Calculated properties

formula & symmetry & system & functional & result & measured \\
\hline
Nb21Si8 & P4/mbm & no spin & r²SCAN & D_calc 7.42 g/cm3; cohesive energy (E_coh) 6.41 eV/atom; electronic density of states at the Fermi level N(E_F) 0.519 per eV per atom & - \\
V3C2 & C2/m & NSP calculation & r²SCAN & V/N 10.2 Å^3/atom & - \\
Ru3TiB2 & Amm2 & - & r²SCAN & net spin moment 0.00 μ_B/atom & - \\
Ru2FeRe3B6 & P-6m2 & - & r²SCAN & D_calc 11.90 g/cm3; energy above the convex hull of competing phases 76 meV per atom; cohesive energy (E_coh) 6.71 eV/atom; electronic density of states at the Fermi level N(E_F) 0.34 per eV per atom & - \\
AlCo2Fe4Mg4Ge6 & Cmm2 & - & r²SCAN & E_f -0.07 eV/atom & - \\
TaSnAlO6 & P2 & - & r²SCAN+rVV10 & net spin moment 0.00 μ_B/atom & - \\
FeCoP & P-62m & - & r²SCAN & E_f -0.42 eV/atom & - \\
MoNb4As4 & I4/m & (120) face & GGA-PBEsol & vacuum work function 3.99 eV & - \\
Ga2Co2Fe2NbZr & P-4m2 & (001) face & r²SCAN+rVV10 & surface energy per unit area 2.27 J/m^2 & - \\
wurtzite-stannite CdCu2SiS4 & - & - & r²SCAN & E_f -0.65 eV/atom & - \\
manganese aluminum & P4_2/mmc & - & r²SCAN & D_calc 4.93 g/cm3; energy above the convex hull of competing phases 50 meV per atom; cohesive energy (E_coh) 3.68 eV/atom; electronic density of states at the Fermi level N(E_F) 0.47 per eV per atom & MnAl (τ (L1_0), P4/mmm): density 5.2 g/cm³ \\
ScY2H6 & I4/mmm & - & derived from the RPA on formation and cohesion (on r²SCAN's orbitals) & ΔE_f per H atom (RPA) -1.07 eV & - \\
CuMnC2O6 & P-1 & start: HSE06 & G₀W₀@HSE06 & HSE06+G0W0 band gap 4.33 eV; minimum direct quasiparticle gap within a single spin channel (G_0W_0, HSE06 starting point) 4.38 eV; exchange splitting of the conduction band minimum from G0W0 on top of HSE06 2.56 eV; VBM spin splitting (G0W0, HSE06 starting point) 1.07 eV & - \\
W2ZnBaTe6 & P-1 & - & r²SCAN & E_f -0.54 eV/atom & - \\
Sc2FeMnO6 & P31m & - & r²SCAN & energy lowering from the most stable collinear to a non-collinear spin structure 10.4 meV per magnetic atom; stabilisation energy of non-collinear magnetic order at fixed crystal structure 16.0 meV per magnetic atom; E(lowest coplanar or collinear) − E(noncoplanar) 0.0 meV per magnetic atom; stabilisation energy of the lowest-energy order found (collinear or non-collinear) with respect to the candidate's own magnetic order 11.8 meV per magnetic atom; angle between the nearest non-collinear spins 120 deg; m_net per magnetic atom (spins free to rotate) 0.00 μB & - \\
Sc2WN4 & Fddd & - & r²SCAN & calculated VBM–CBM gap 1.05 eV & - \\
TiPtBiO6 & P2_12_12 & - & r²SCAN+rVV10 & V/N 11.6 Å^3/atom & - \\
Cu2Nb2B & P2_1/m & - & r²SCAN & E_f -0.28 eV/atom & - \\
AsSe2 & P2_1 & - & DD-RSH-CAM with spin-orbit coupling & calculated bandgap difference (lowest direct − fundamental, DD-RSH-CAM) 0.05 eV & - \\
Cr2NiGeO6 & R3 & - & r²SCAN & net spin moment 0.00 μ_B/atom & - \\
ZrMnGeN3 & Pm & - & r²SCAN & E_f -0.86 eV/atom & - \\
Mn4Nb3ZrSi4 & Pm & - & r²SCAN & E_f -0.63 eV/atom & - \\
Fe7Te2I10 & C2/m & - & r²SCAN+U+rVV10 & stabilisation energy of the lowest-energy order found (collinear or non-collinear) with respect to the candidate's own magnetic order 1.5 meV per magnetic atom; stabilisation energy of non-collinear magnetic order at fixed crystal structure 1.7 meV per magnetic atom; angle between the nearest non-collinear spins 143 deg; energy lowering from the most stable collinear to a non-collinear spin structure 1.5 meV per magnetic atom; E(lowest coplanar or collinear) − E(noncoplanar) 0.0 meV per magnetic atom; stabilisation of the most favourable collinear or non-collinear magnetic structure with respect to FM 41 meV per magnetic atom & - \\
AsF6B & P-1 & - & r²SCAN+rVV10 & V/N 14.5 Å^3/atom & - \\